{"compound": "Cr2CF2", "space_group": "P-3m1, trigonal", "method": "r2SCAN+rVV10", "maximum local moment m_max [μB]": 2.46, "net magnetization [T]": 0.00, "energetic preference for ferromagnetism over the lowest-lying alternative ordering [meV per magnetic atom]": -315}